formula  case  theory  remark  energy relative to 0.125 perovskite SrTiO3 + 0.875 perovskite SrHfO3 [meV per formula unit]
perovskite SrTiO3:Hf (7 Hf_Ti per 8 f.u.)  one quasi-random cell, stress-free  PBEsol  not checked against measurements  37.9